First-principles data

surface of dried amorphous SiO2, with exposed Si atoms under strain and 1.4 free OH per square nanometre, Cl atom (bonded to Hf; one of 4 alike) of intact adsorbed HfCl4, coverage 0.69 per nm² | HSE06 ΔSCF on r2SCAN+rVV10 geometries (remark: not checked against measurements; one small patch, and a learned potential made the glass; the surface is metastable, as it has a lower form; at best metastable, as a reacted form is lower) | Cl 2p3/2 BE shift (reference: Cl attached to Hf in HfCl4 vapor) -1.16 eV